Simulation summary

According to DFT-PBEsol, PdV4(1 0 0) surface (Fmmm, no. 69) (6.1 Å thin film) has a magnetic moment of 0.30 Bohr magnetons per atom. According to PET-OMat-S (machine-learned potential), Y6SiTe3S2 (C2/m, no. 12) has an arithmetic mean of the Voigt and Reuss shear moduli of 36.78 GPa, a VRH-averaged elastic modulus E of 93.29 GPa, a polycrystalline Poisson's ratio ν (Hill average) of 0.268, a v_L (polycrystal) of 4.637 km s⁻¹, an aggregate shear-wave velocity V_S of 2.610 km s⁻¹ and a θ_D^el of 292.4 K. According to r2SCAN+SOC, a neutral missing As atom (V_As) in B6N3P2As (P3m1, no. 156) (calculated in a cell of 48 atoms) has an electronic DOS in a window of about ±0.4 eV centered on the Fermi energy of 0.075 states/eV per atom. At the DFT-HSE06 level, Al3Ru6TaTi2(10-10) surface (P-3m1, no. 164) (7.4 Å thin film) shows a calculated electronic band gap of 0.00 eV. According to DFT-HSE06, a neutral missing Sn atom (V_Sn) in SnGe6 (P-1, no. 2) (supercell of 28 atoms, under germanium-rich conditions) (remark: doubtful: it includes the strain energy of another functional's geometry) has a formation energy E_f of 2.81 eV. According to DFT-HSE06, InNb8(1 0 0) surface (I4/mmm, no. 139) (14.7 Å thin film) has an E_vac − E_F of 3.84 eV. According to PBEsol+DMFT, Co5Te6(10-11) surface (R-3, no. 148) (5.4 Å thin film) has a highest long-lived on-site d-electron moment in the paramagnetic (PM) phase of 0.468 μ_B, a largest instantaneous d-shell magnetic moment of 1.483 μ_B and a ratio of the quasiparticle effective mass to the band mass of 1.634. At the DFT-HSE06 level, the (10-10) surface of Y3PtAu2In3 (P-62m) (13.3 Å film) shows a calculated electronic band gap of 0.00 eV. According to DFT-r2SCAN, the (11-20) surface of TiAlN2 (R-3m) (5.8 Å film) has a calculated electronic band gap of 0.00 eV. At the DFT-PBEsol level, a neutral missing Zr atom (V_Zr) in zirconium titanate (ZrTiO4) (I41md, no. 109) (supercell size: 36 atoms, reference: pure elements) shows a formation energy E_f of 16.48 eV. At the DFT-HSE06 level, the (110) surface of Ta3Ru4Al (P4/mmm) (10.8 Å film) shows an electronic DOS in a window of about ±0.2 eV centered on the Fermi energy of 0.338 states/eV per atom. According to DFT-HSE06, PbAgCs2Br3Cl3 (Fmm2, no. 42) has a ΔE_f of -1.31 eV per atom. At the DFT-HSE06 level, a neutral missing O atom (V_O) (next to 2 Rh and 1 Te) in Rh2MnTeO8 (P2/m, no. 10) (supercell size: 24 atoms, reference: pure elements) (remark: doubtful: it includes the strain energy of another functional's geometry) shows a formation energy E_f of 2.58 eV. According to DFT-HSE06, Hf2CSe(11-20) surface (R3m, no. 160) (5.1 Å thin film) has a CBM depth below vacuum of 3.52 eV. At the DFT-HSE06 level, the (100) surface of KHBr2 (I4/mcm) (14.5 Å film) shows a CBM depth below vacuum of 1.85 eV. According to r2SCAN+rVV10, Mo3TiSe8 (Pmm2, no. 25) has a length of lattice vector a of 3.336 Å, a cell parameter along the b axis of 12.92 Å and a c-axis length of 5.817 Å. At the WC level, BiAlS2(0 0 1) surface (P2/c, no. 13) (11.8 Å thin film) (remark: doubtful: it includes the strain energy of another functional's geometry) shows a surface formation energy of 0.46 J/m^2. According to DFT (LDA), TiZr2Se6 (P-31m, no. 162) has an electronic DOS in a window of about ±0.2 eV centered on the Fermi energy of 0.144 states/eV per atom. At the SOGGA level, Al2Cu2AuAgMn2 (P-4m2, no. 115) (remark: doubtful: it includes the strain energy of another functional's geometry) shows an alloy formation enthalpy from the F-43m parent compounds MnAuCuAl and MnAgCuAl of 1.650 meV atom⁻¹. According to DFT-PBEsol, Co3CdN (Pm-3m) has an electronic DOS in a window of about ±0.4 eV centered on the Fermi energy of 1.040 states/eV per atom, a spin polarization near the Fermi level of -40.66 % and a highest spin magnetic moment among all atomic sites of 1.008 μ_B. According to DFT-r2SCAN, Cl substituting for S in CdGaAsS (R3m) (1 in 13) has a length of lattice vector a of 4.067 Å, a c-axis length of 20.29 Å, a mean distance between the dopant and its 4 nearest neighbours of 2.726 Å and a relative change in volume per atom of 1.276 %. According to rVV10, a two-dimensional structure of Hf2S3Se (Pm, no. 6) (1-layer slab) has an electron band mass of 0.41 m0. At the DFT-r2SCAN level, a neutral P-on-Ga antisite defect (P_Ga) (site 2 of 5) in Ga5PAs2Sb2 (P1, no. 1) (calculated in a cell of 30 atoms) shows an average outward displacement of the defect's nearest neighbors of 0.032 Å and a maximum host-atom displacement of 0.227 Å. According to DFT-HSE06, Cr incorporated on the Ni sublattice (Cr_Ni) in VNi2PO7 (Cm, no. 8) (1 out of 6) (remark: doubtful: two programs disagree under PBEsol) has a highest spin magnetic moment among all atomic sites of 2.558 μ_B.